[MACE-MPA-0 (machine-learned potential)] Na2Be2O3 [#14], substitutional mercury impurity at the sodium site (Hg(Na)), site fraction 1/8: energy of substitution = 4.3 eV
[SCAN] GeSe [#62], neutral germanium-site vacancy (V(Ge)), 32-atom supercell at +2% equibiaxial strain parallel to (100), Se-rich growth conditions (remark: doubtful: it includes the strain energy of another functional's geometry): ΔEf = 1.4 eV